Calculated properties

formula  functional  remark  refractive index at 1550 nm
amorphous As-S-Se (33 at.% S and 29 at.% Se, balance As)  r2SCAN with HSE06's shift  a learned potential made the glass  2.599
amorphous Te-Si-Ge (39 at.% Si and 21 at.% Ge, balance Te)  r2SCAN with HSE06's shift  a learned potential made the glass  3.986
amorphous Ge-Se-Ga-Te (30 at.% Se, 25 at.% Ga and 5 at.% Te, balance Ge)  r2SCAN with HSE06's shift  a learned potential made the glass  3.759
amorphous Sb17Ge6Se77  r2SCAN with HSE06's shift  a learned potential made the glass  2.974